Simulation summary

[DFT-LDA] K₂PtSeS (space group Pmmm), under biaxial strain of -2.4% in the (001) plane, other dimensions fixed: frequency of the lowest Γ-point optical mode (negative values denote imaginary frequencies) = 40.71 1/cm
[PET-OMat-S (machine-learned potential)] HfSi₅N₈ (space group I4̄): frequency of the lowest Γ-point optical mode (negative values denote imaginary frequencies) = 86.31 1/cm
[DFT (r2SCAN)] wurtzite ZnS (space group P63mc): frequency of the lowest Γ-point optical mode (negative values denote imaginary frequencies) = 71.85 1/cm, average high-frequency dielectric constant = 5.381, n_avg (long-wavelength limit, mean over directions) = 2.320, birefringence (ne − no) = 0.024; vs experiment: ZnS (phase not stated): electronic permittivity 5.1 (from n squared), refractive index 2.356 (298 K); ZnS (wurtzite, P63mc): size of the birefringence 0.004 (single crystal, at 1400 nm)
[DFT (PBEsol)] CSi3 (space group P3m1): frequency of the lowest Γ-point optical mode (negative values denote imaginary frequencies) = 131.0 1/cm
[MACE-MPA-0 (machine-learned potential)] Ba2AgSb (space group Fm-3m), -0.5% biaxial strain in the (110) plane: frequency of the lowest Γ-point optical mode (negative values denote imaginary frequencies) = 57.64 1/cm
[DFT (PBE)] HfGeO4 (space group I-4m2): frequency of the lowest Γ-point optical mode (negative values denote imaginary frequencies) = 134.3 1/cm
[MACE-MPA-0 (machine-learned potential)] ordered Hf₀.₂Zr₀.₈Se₂ (space group R3̄m): frequency of the lowest Γ-point optical mode (negative values denote imaginary frequencies) = 34.42 1/cm
[PET-OMat-S (machine-learned potential)] ordered K₀.₅Na₀.₅H (space group P4/mmm), +4.5% shear, axes [110] and [001]: frequency of the lowest Γ-point optical mode (negative values denote imaginary frequencies) = -132.7 1/cm
[DFT (PBEsol)] MnZnC₂O₆ (space group R3̄): frequency of the lowest Γ-point optical mode (negative values denote imaginary frequencies) = 149.0 1/cm
[PET-OMat-S (machine-learned potential)] La₂NAs (space group P3m1): frequency of the lowest Γ-point optical mode (negative values denote imaginary frequencies) = 39.57 1/cm
[PET-MAD-S 1.6 (machine-learned potential)] ordered Sn₀.₂₅Si₀.₇₅C (space group P4̄3m), +1% [111] uniaxial strain: frequency of the lowest Γ-point optical mode (negative values denote imaginary frequencies) = 231.6 1/cm
[GFN1-xTB (tight binding)] wurtzite AlP, (0001) in-plane biaxial strain of +1%: frequency of the lowest Γ-point optical mode (negative values denote imaginary frequencies) = 95.16 1/cm
[DFT (PBEsol)] Li₃PS₄ (space group I4̄2m), -1% [110] uniaxial strain: frequency of the lowest Γ-point optical mode (negative values denote imaginary frequencies) = 89.98 1/cm
[r2SCAN+rVV10] InGa3Se4 (space group P3m1), +2.4% uniaxial strain along [11-20]: frequency of the lowest Γ-point optical mode (negative values denote imaginary frequencies) = 18.37 1/cm
[DFT (PBEsol)] C40 CrSi₂, +3% axial strain along [0001] at fixed cross-section: frequency of the lowest Γ-point optical mode (negative values denote imaginary frequencies) = 201.3 1/cm
[PET-OMat-S (machine-learned potential)] ScGaS2Se (space group P2/m): frequency of the lowest Γ-point optical mode (negative values denote imaginary frequencies) = 64.17 1/cm
[DFT (PBEsol)] Ta2O5 (space group Pbam): frequency of the lowest Γ-point optical mode (negative values denote imaginary frequencies) = 51.56 1/cm, average high-frequency dielectric constant = 3.998, n_avg (long-wavelength limit, mean over directions) = 2.000; vs experiment: Ta2O5 (phase not stated): electronic permittivity 4.8, refractive index 2.24 (single crystal, at 514.5 nm)
[DFT (PBEsol)] anatase-type ZrO₂, (001) in-plane biaxial strain of +2%: frequency of the lowest Γ-point optical mode (negative values denote imaginary frequencies) = 137.4 1/cm, average high-frequency dielectric constant = 4.500, n_avg (long-wavelength limit, mean over directions) = 2.121, birefringence (ne − no) = -0.040; vs experiment: unstrained ZrO2 (baddeleyite, P21/c): size of the birefringence 0.07 (greatest minus least index); unstrained ZrO2 (phase not stated): electronic permittivity 4.8 (from refractive index squared), refractive index 2.19
[PET-OMAD-S (machine-learned potential)] TaP (space group I4₁md), -4.5% [100] uniaxial strain: frequency of the lowest Γ-point optical mode (negative values denote imaginary frequencies) = 133.5 1/cm
[DFT (PBE)] SrHf₇ (space group Pmm2): frequency of the lowest Γ-point optical mode (negative values denote imaginary frequencies) = 50.22 1/cm
[DFT (PBE)] SiAs₂O₇ (space group P6₃/m), using the SiP₂O₇ cell parameters: frequency of the lowest Γ-point optical mode (negative values denote imaginary frequencies) = -108.9 1/cm, average high-frequency dielectric constant = 3.272, n_avg (long-wavelength limit, mean over directions) = 1.809, birefringence (ne − no) = -0.097
[DFT (PBEsol)] ReO3-type AlF₃, +3% [001] uniaxial strain: frequency of the lowest Γ-point optical mode (negative values denote imaginary frequencies) = 213.1 1/cm, average high-frequency dielectric constant = 1.915, n_avg (long-wavelength limit, mean over directions) = 1.384, birefringence (ne − no) = 0.007; vs experiment: unstrained AlF3 (R-3c): refractive index 1.376
[SevenNet-l3i5 (machine-learned potential)] C15 HfZn2 (space group Fd-3m): frequency of the lowest Γ-point optical mode (negative values denote imaginary frequencies) = 85.94 1/cm
[PET-OMat-S (machine-learned potential)] GaS, two-dimensional structure, in-plane strain: +1.2%, biaxial: frequency of the lowest Γ-point optical mode (negative values denote imaginary frequencies) = 68.49 1/cm